compound, symmetry, case, method, lowest Γ-point phonon frequency excluding acoustic modes (imaginary reported as negative) [cm⁻¹]
Be1 Cd1 S4 Zn2, "Cm, No. 8", -, PET-MAD-S 1.6 (machine-learned potential), 57.29
Mg2 Ra1 S2 Se1, "Immm, No. 71", -, PET-MAD-S 1.6 (machine-learned potential), 55.75
Cs2HgTe, Fm-3m, -, r²SCAN, 31.10
In1 Ni3 Sn2, "P6/mmm, No. 191", biaxially strained by +1.5% in the (0001) plane, HSE06, 83.14